DFT results

Crystal & Space group & Theory & Result \\
\hline
CuMg₃₀TiO₃₂ & P4/mmm, tetragonal & r²SCAN+U & CBM effective mass 22.00 mₑ \\
C₁₇H₁₄NOP & P1̄, triclinic & r²SCAN+rVV10 & ΔHf -0.04 eV atom⁻¹ \\
C₂₃H₂₈NO₃P & P1, triclinic & r²SCAN+rVV10 & mean atomic volume 9.0 Å^3/atom \\
La₅Cu₅O₁₃ & P4/m, tetragonal & r²SCAN & average Bader charge of La 2.14 e; average Bader charge of Cu 1.13 e; average Bader charge of O -1.26 e \\
Y₁₁Ir₅O₂₈ & P1, triclinic & r²SCAN & ΔHf -2.78 eV atom⁻¹ \\
C₃H₁₀N₂O₂ & Pna2₁, orthorhombic & r²SCAN+rVV10 & per-atom electron population of the occupied N(2p) states 3.7; barycentre of the filled part of the N 2p band referenced to the valence band edge Ev -5.60 eV \\
La₅Te₅S & C2/m, monoclinic & r²SCAN+rVV10 & L* (CIELAB colour) 54; colour parameter a* -2; CIE 1976 b* coordinate -5; C* 5 \\
Heusler Ru₂NbGa & Fm3̄m, cubic & r²SCAN & average Bader charge of Ru -0.84 e; average Bader charge of Nb 1.36 e; average Bader charge of Ga 0.32 e \\
Li₂MnF₄ & P4₃22, tetragonal & r²SCAN+U & CBM effective mass 0.65 mₑ \\
Ba₂Pd₆SbTe & C2/m, monoclinic & r²SCAN & Ba-site Vzz 4.46 ×10²¹ V/m²; electric field gradient asymmetry η at the barium nucleus 0.44; unsigned quadrupole coupling constant (QCC) of Ba 25.5 MHz; max. NQR freq. (Ba) 13.1 MHz; Sb-site Vzz 5.75 ×10²¹ V/m²; electric field gradient asymmetry η at the antimony nucleus 0.39 \\
RbNa₂Fe₃(P₂O₇)₂Cl & C2/c, monoclinic & r²SCAN+U & Pugh's ratio B/G 1.72; longitudinal elastic wave velocity (vl) 5.69 km s⁻¹; vt 3.26 km s⁻¹; average acoustic velocity 3.62 km s⁻¹; Debye temperature 458 K; minimum lattice thermal conductivity 1.2 W/m·K \\
Ta₆NbCo₆ & R3̄m, rhombohedral & r²SCAN & 5d-projected local density of states at the Fermi level per eV per tantalum atom 0.84; 4d-projected local density of states at the Fermi level per eV per niobium atom 0.49; 3d-projected local density of states at the Fermi level per eV per cobalt atom 0.87 \\